Computed values

crystal, functional, energy relative to the C2 structure [meV/atom]
high quartz (silicon dioxide), non-SCC DFTB (tight binding), -23.20